First-principles data

gas-phase reaction ZrH(NMe2)3 → ZrH(NMe2)2 + NMe2
functional: PBE0-D3(BJ)
remark: not checked against measurements
bond dissociation enthalpy at 298 K: 366.6 kJ mol⁻¹
reaction entropy change at 298 K, 1 bar: 194 J/(mol K)

gas-phase reaction SiCl4(OH2) → SiCl4 + H2O
functional: ωB97M-V//PBE0-D3(BJ)
remark: not checked against measurements; a ligand is only loosely held
bond dissociation enthalpy at 298 K: 3.7 kJ mol⁻¹
G(products) − G(reactants) at 298 K and 1 bar: -19 kJ mol⁻¹
G(products) − G(reactants) at 500 K and 1 bar: -38 kJ mol⁻¹
G(products) − G(reactants) at 700 K and 1 bar: -58 kJ mol⁻¹

gas-phase reaction MoCl5(C2H4) → MoCl5 + C2H4
functional: ωB97M-V//PBE0-D3(BJ)
remark: this method missed its lab check
bond dissociation enthalpy at 298 K: 22.1 kJ mol⁻¹
G(products) − G(reactants) at 298 K and 1 bar: -24 kJ mol⁻¹
G(products) − G(reactants) at 500 K and 1 bar: -54 kJ mol⁻¹
G(products) − G(reactants) at 700 K and 1 bar: -83 kJ mol⁻¹

gas-phase reaction TaCl4(NC4H8) → TaCl4 + NC4H8, NC4H8: pyrrolidino
functional: ωB97M-V//PBE0-D3(BJ)
remark: not checked against measurements
bond dissociation enthalpy at 298 K: 304.1 kJ mol⁻¹
G(products) − G(reactants) at 298 K and 1 bar: 246 kJ mol⁻¹
G(products) − G(reactants) at 500 K and 1 bar: 205 kJ mol⁻¹
G(products) − G(reactants) at 700 K and 1 bar: 165 kJ mol⁻¹

gas-phase reaction HfCl2(OH)2 → HfCl2(OH) + OH
functional: ωB97M(2)//PBE0-D3(BJ)
remark: not checked against measurements
bond dissociation enthalpy at 298 K: 550.4 kJ mol⁻¹

gas-phase reaction GaMe3(NH3) → GaMe3 + NH3
functional: ωB97M(2)//PBE0-D3(BJ)
remark: this method missed its lab check
bond dissociation enthalpy at 298 K: 67.0 kJ mol⁻¹

gas-phase reaction IrCp(CO)(py) → IrCp(py) + CO, py: pyridine
functional: r2SCAN-D4//PBE0-D3(BJ)
remark: not checked against measurements
bond dissociation enthalpy at 298 K: 165.6 kJ mol⁻¹

gas-phase reaction SeH(NHtBu) → SeH + NHtBu
functional: CCSD(T)//PBE0-D3(BJ)
remark: not checked against measurements
bond dissociation enthalpy at 298 K: 222.5 kJ mol⁻¹

the gas-phase reaction YPh3 → YPh2 + Ph
functional: r2SCAN-D4//PBE0-D3(BJ)
remark: not checked against measurements
bond dissociation enthalpy at 298 K: 309.7 kJ mol⁻¹

gas-phase reaction HfBr(NMe2)3 → HfBr(NMe2)2 + NMe2
functional: ωB97M(2)//PBE0-D3(BJ)
remark: not checked against measurements
bond dissociation enthalpy at 298 K: 412.9 kJ mol⁻¹

gas-phase reaction Cu(hfac)(N2) → Cu(hfac) + N2, hfac: hexafluoroacetylacetonato
functional: CCSD(T)//PBE0-D3(BJ)
bond dissociation enthalpy at 298 K: 80.0 kJ mol⁻¹

gas-phase reaction ZnEt2(CO) → ZnEt2 + CO
functional: PBE0-D3(BJ)
remark: not checked against measurements; a ligand is only loosely held
bond dissociation enthalpy at 298 K: 7.0 kJ mol⁻¹
reaction entropy change at 298 K, 1 bar: 105 J/(mol K)

gas-phase reaction Rh(MeCp)(chd) → Rh(chd) + MeCp, chd: 1,3-cyclohexadiene
functional: PBE0-D3(BJ)
remark: not checked against measurements; a structure keeps a stray imaginary mode
bond dissociation enthalpy at 298 K: 432.2 kJ mol⁻¹
reaction entropy change at 298 K, 1 bar: 222 J/(mol K)

gas-phase reaction Ti(CH2tBu)Cl3 → TiCl3 + CH2tBu
functional: ωB97M-V//PBE0-D3(BJ)
remark: unsure, as CCSD(T) disagrees
bond dissociation enthalpy at 298 K: 197.0 kJ mol⁻¹
G(products) − G(reactants) at 298 K and 1 bar: 141 kJ mol⁻¹
G(products) − G(reactants) at 500 K and 1 bar: 101 kJ mol⁻¹
G(products) − G(reactants) at 700 K and 1 bar: 62 kJ mol⁻¹

gas-phase reaction Sn(NMe2)3 → Sn(NMe2)2 + NMe2
functional: ωB97M(2)//PBE0-D3(BJ)
remark: not checked against measurements
bond dissociation enthalpy at 298 K: 80.4 kJ mol⁻¹

gas-phase reaction AuMe(CO) → AuMe + CO
functional: CCSD(T)//PBE0-D3(BJ)
bond dissociation enthalpy at 298 K: 128.1 kJ mol⁻¹

gas-phase reaction Si(NMe2)3(NEt2) → Si(NMe2)3 + NEt2
functional: ωB97M-V//PBE0-D3(BJ)
remark: not checked against measurements
bond dissociation enthalpy at 298 K: 418.6 kJ mol⁻¹
G(products) − G(reactants) at 298 K and 1 bar: 351 kJ mol⁻¹
G(products) − G(reactants) at 500 K and 1 bar: 305 kJ mol⁻¹
G(products) − G(reactants) at 700 K and 1 bar: 260 kJ mol⁻¹

gas-phase reaction SbH → Sb + H
functional: CCSD(T)//PBE0-D3(BJ)
bond dissociation enthalpy at 298 K: 238.8 kJ mol⁻¹

gas-phase reaction Ir(acac)(chd) → Ir(chd) + acac, acac: acetylacetonato, chd: 1,3-cyclohexadiene
functional: ωB97M-V//PBE0-D3(BJ)
remark: not checked against measurements
bond dissociation enthalpy at 298 K: 500.3 kJ mol⁻¹
G(products) − G(reactants) at 298 K and 1 bar: 434 kJ mol⁻¹
G(products) − G(reactants) at 500 K and 1 bar: 387 kJ mol⁻¹
G(products) − G(reactants) at 700 K and 1 bar: 340 kJ mol⁻¹

gas-phase reaction Ti(C5Me5)F3 → Ti(C5Me5)F2 + F
functional: ωB97M-V//PBE0-D3(BJ)
bond dissociation enthalpy at 298 K: 524.6 kJ mol⁻¹
G(products) − G(reactants) at 298 K and 1 bar: 482 kJ mol⁻¹
G(products) − G(reactants) at 500 K and 1 bar: 452 kJ mol⁻¹
G(products) − G(reactants) at 700 K and 1 bar: 423 kJ mol⁻¹

gas-phase reaction TeMeBr → TeMe + Br
functional: ωB97M(2)//PBE0-D3(BJ)
remark: spin-orbit coupling is treated only roughly
bond dissociation enthalpy at 298 K: 212.7 kJ mol⁻¹

the gas-phase reaction TaCl2(NH2)3 → TaCl2(NH2)2 + NH2
functional: r2SCAN-D4//PBE0-D3(BJ)
remark: not checked against measurements
bond dissociation enthalpy at 298 K: 346.2 kJ mol⁻¹

gas-phase reaction InCl2(OEt) → InCl2 + OEt
functional: ωB97M(2)//PBE0-D3(BJ)
remark: not checked against measurements
bond dissociation enthalpy at 298 K: 292.0 kJ mol⁻¹

gas-phase reaction ReCp(CO)2(CNMe) → ReCp(CO)(CNMe) + CO, CNMe: methyl isocyanide
functional: r2SCAN-D4//PBE0-D3(BJ)
remark: not checked against measurements; a ground state's spin is unsure
bond dissociation enthalpy at 298 K: 315.2 kJ mol⁻¹